Calculated properties

formula; space group; case; theory; e²qQ/h of ²⁷Al [MHz]; atomic spin population (Voronoi partitioning) [electrons]
α-Al2O3; R-3c; Os on Al's site, charge 0, spin 1/2, about C3 symmetry, nucleus: Al with 6 O at 1.84 to 2.03 Å, 2.69 Å from the atom with the most spin; r2SCAN on HSE06 geometries; 4.43; 0.003